{"compound": "HfCl4 adsorbed on fluorinated wurtzite ZnO(0001), with 5.6 bridging F per nm²", "system": "molecular adsorption, coverage 0.92 nm⁻²", "method": "r2SCAN+rVV10", "remark": "the slab has an unscreened polarization field; a bond of the surface opens", "shortest Cl-Zn bond length between adsorbate and surface [Å]": 2.33, "shortest Hf-F bond length between adsorbate and surface [Å]": 2.05, "largest change in d(Hf–Cl) from the free to the adsorbed molecule [Å]": 0.310}
{"compound": "C40 tantalum disilicide", "space_group": "P6_222", "method": "RPBE + Boltzmann transport", "remark": "the same calculation in r2SCAN missed its lab check", "electron-phonon resistivity at 295 K along [100] [micro-ohm cm]": 42.1, "c-axis phonon-limited resistivity at 295 K [micro-ohm cm]": 24.3, "phonon-limited electrical resistivity at 295 K, averaged over directions [micro-ohm cm]": 33.8}
{"compound": "amorphous In-Ga-Zn oxide (In:Ga:Zn = 10:1:1)", "system": "O atom (neighbours In at 2.16 Å (which has 5 O), In at 2.17 Å (4 O), In at 2.20 Å (5 O), In at 2.28 Å (6 O); 2.92 Å from the defect) at an O vacancy (charge +1; the missing O was bonded to 3 In; nearest metals In at 2.0 Å, In at 2.2 Å, In at 2.3 Å, In at 3.1 Å and In at 3.6 Å)", "method": "HSE06 on r2SCAN geometries", "remark": "a learned potential made the glass; it may ionize in a larger cell; this form is never the stable one in HSE06", "spin-up minus spin-down s-electron count in the atomic PAW sphere [electrons]": 0.007, "atomic p spin population (PAW sphere) [electrons]": 0.045}
{"compound": "gas-phase reaction [ZnH(NEtMe)]2 → 2 ZnH(NEtMe)", "method": "a collision-limit estimate on ωB97M(2)//PBE0-D3(BJ)", "remark": "not checked against measurements", "common logarithm of an upper bound on the high-pressure-limit rate constant in s⁻¹ at 200 °C": 3.8, "common logarithm of an upper bound on the high-pressure-limit rate constant in s⁻¹ at 300 °C": 6.6, "common logarithm of an upper bound on the high-pressure-limit rate constant in s⁻¹ at 400 °C": 8.5}
{"compound": "amorphous In-Ga-Zn-O (In:Ga:Zn = 3:1:2)", "system": "In atom (bonded to 5 O and 1 H; to 6 O without the defect; 2.35 Å from the defect) at an O vacancy holding one H (charge -1; as H on metal; the missing O was bonded to 2 In and 1 Ga; nearest metals Ga at 1.8 Å, In at 2.2 Å, In at 2.4 Å, Ga at 3.4 Å and Zn at 3.5 Å)", "method": "LAK on r2SCAN geometries", "remark": "such values missed their lab check, which had only other elements; a learned potential made the glass; it may ionize in a larger cell; metals trap two of the electrons, and in HSE06 such forms are almost never as stable as charge +1", "QCC C_Q for In-115 [MHz]": -221}
{"compound": "cubic zinc-blende Al0.75Sc0.25N with 8.33% of the cations substituted by Lu", "system": "no applied stress, one SQS realization with cell contents Al32Sc12Lu4N48", "method": "HSE06 on r2SCAN+rVV10 geometries", "remark": "not checked against measurements", "valence band top measured from that of the wurtzite phase, using anion alignment [eV]": -0.08, "conduction band edge position relative to the wurtzite conduction band edge, aligned at the anions [eV]": -0.81}
{"compound": "P42/nmc tetragonal HfO2 containing 12.5% tellurium on the metal sites", "system": "no applied stress, one SQS realization with cell contents Hf28Te4O64", "method": "r2SCAN+rVV10", "remark": "this method missed its lab check; the tetragonal cell is distorted, and is tetragonal only on average", "average clamped static dielectric constant": 31.7, "lowest principal low-frequency permittivity at constant strain, electronic plus ionic": 21.8, "intermediate principal static dielectric constant at constant strain": 34.9, "maximum principal static dielectric constant, strain-clamped": 38.4}
{"compound": "alpha-quartz SiO2", "space_group": "P3221", "system": "interstitial N, charge +1", "method": "r²SCAN", "5-atom average of the O net atomic charge (Bader) at 3.1 Å from the defect center [e]": -1.60, "Bader charge on a single Si atom at 3.3 Å from the defect centre [e]": 3.23, "Bader charge on a single O atom at 3.3 Å from the defect centre [e]": -1.60, "Bader charge on a single Si atom at 3.6 Å from the defect centre [e]": 3.23}
{"compound": "hafnium(III) iodide", "space_group": "P6_3/mcm", "method": "r2SCAN+rVV10//rev-vdW-DF2", "remark": "not checked against measurements; has imaginary modes", "formation energy (from solid Hf and I₂ gas) [eV per atom]": -1.3}
{"compound": "SiHMe3 adsorbed on a free sheet of graphene", "system": "molecular adsorption, coverage 0.77 nm⁻²", "method": "r2SCAN+rVV10", "remark": "not checked against measurements", "binding energy to the surface (negative if bound) [eV]": -0.32}
{"compound": "gas-phase reaction HfCl4 + HOSiH2OSiH2OH → Hf(OSiH2OSiH2OH)Cl3 + HCl", "system": "path: direct proton transfer from the second OH; second reactant: a molecular model of a pair of neighbouring silanols; surface modeled: silica", "method": "transition-state theory with Eckart tunneling on ωB97M-V//ωB97X-D3(BJ)", "remark": "not checked against measurements; overstated, as the saddle lies below the reactants", "log10 of the high-pressure-limit rate constant (cm³ molecule⁻¹ s⁻¹) at 100 °C": -9.6, "log10 of the high-pressure-limit rate constant (cm³ molecule⁻¹ s⁻¹) at 200 °C": -9.7, "log10 of the high-pressure-limit rate constant (cm³ molecule⁻¹ s⁻¹) at 300 °C": -10.5, "log10 of the high-pressure-limit rate constant (cm³ molecule⁻¹ s⁻¹) at 400 °C": -11.2}
{"compound": "splitting of the silicon–hydrogen bond of SiH(SiH3)2–H (a cluster mimicking silicon) by NH3 dissolved in water", "system": "plus 3 explicit H2O, etchant conc. 1 M, proceeding directly with no adduct on a path other than the lowest found", "method": "ωB97M-V/C-PCM//B3LYP-D4", "remark": "this method missed its lab check", "effective activation Gibbs energy at 25 °C (maximum rise above the lowest preceding minimum, reactants included) [kJ mol⁻¹]": 169.8}
{"compound": "isolated slab with 6 metal-atom layers built from bulk antipolar Pbca HfO2 in the (100) orientation", "system": "indexing cell: 10.0 × 5.2 × 5.0 Å, supercell: 2×1, surfaces: bare", "method": "r2SCAN+rVV10", "remark": "not checked against measurements", "surface energy σ (mean of both faces) [J m-2]": 2.2, "excess energy over the monoclinic bulk crystal (space group P21/c) [meV per cation]": 637.7, "bulk energy difference ΔE, parent phase minus monoclinic (P21/c) phase [meV per cation]": 24.0, "magnitude of the vacuum potential step across the slab [eV]": 0.00}
{"compound": "V_O in a-In-Ga-Zn-O (In:Ga:Zn = 1:1:2)", "system": "S2 (162-atom structural model)", "method": "DD-PBE0 + transition-state theory with r2SCAN prefactors", "remark": "a learned potential made the glass; not checked against measurements", "log10 diffusion coefficient (cm²/s) of the defect with charge +2 at T = 100 °C": -20.0, "log10 diffusion coefficient (cm²/s) of the defect with charge +2 at T = 200 °C": -15.9, "log10 diffusion coefficient (cm²/s) of the defect with charge +2 at T = 300 °C": -13.4, "log10 diffusion coefficient (cm²/s) of the defect with charge +2 at T = 400 °C": -11.6}
{"compound": "gaseous Nb(NtBu)H2⁻", "system": "anion of: (tert-butylimido)dihydridoniobium", "method": "ωB97M-V//ωB97X-D3(BJ)", "ground-state 2S + 1 value": 3}
{"compound": "Mo (110), bare", "system": "reaction SiMe3Cl → SiC3H9* + Cl* (SiMe3Cl = chlorotrimethylsilane), 1.12 nm² slab cell, gas phase at 10 Pa", "method": "transition-state theory on optB88-vdW//r2SCAN+rVV10", "remark": "r2SCAN+rVV10 missed its lab check on sticking probabilities; with estimated vibrations", "common logarithm of the net per-site reaction rate in s⁻¹ at 150 °C, competition from other reactions ignored": 3.6, "common logarithm of the net per-site reaction rate in s⁻¹ at 250 °C, competition from other reactions ignored": 3.0, "common logarithm of the net per-site reaction rate in s⁻¹ at 350 °C, competition from other reactions ignored": 2.6, "common logarithm of the net per-site reaction rate in s⁻¹ at 450 °C, competition from other reactions ignored": 1.8}